PW91 run on Bi₂GeSnTe₅ [P1, no. 1] finished: mean atomic volume = 34.8 Å^3/atom